formula	symmetry	functional	result
ST12 Ge	-	the study of doping limits (r2SCAN, against HSE06's band edges)	EC − EF at the n-type doping limit -0.51 eV; Fermi-level limit for hole doping, measured upward from the top of the valence band -0.33 eV
CdPbSrO4	P2/m	the study of doping limits (r2SCAN, against HSE06's band edges)	EC − EF at the n-type doping limit -0.60 eV; Fermi-level limit for hole doping, measured upward from the top of the valence band 1.45 eV
SnGa2Te	I-42d	the study of doping limits (r2SCAN+rVV10, against HSE06's band edges)	EC − EF at the n-type doping limit 0.168 eV; Fermi-level limit for hole doping, measured upward from the top of the valence band -0.16 eV
scheelite HfGeO4	-	the study of doping limits (r2SCAN, against HSE06's band edges)	EC − EF at the n-type doping limit 1.31 eV; Fermi-level limit for hole doping, measured upward from the top of the valence band 1.14 eV; min(n-type doping limit below CBM, p-type doping limit above VBM) 1.14 eV